r2SCAN+rVV10 predicts that the point defect Be_Al in silver aluminum sulfide (AgAlS2) (Pna21, No. 33) has a room-temperature spectral width of the acceptor emission of 0.17 eV.